Computed values

| crystal | symmetry | functional | atomic volume [A^3/atom] |
|---|---|---|---|
| triclinic Ca2Hf5O12 | P1 | HSE06 | 12 |
| cubic HfFeSb | F-43m | r2SCAN | 19 |
| hexagonal ScTaN2 | P6_3/mmc | r2SCAN | 11 |
| orthorhombic TaNb3C4 | Cmmm | r2SCAN | 11 |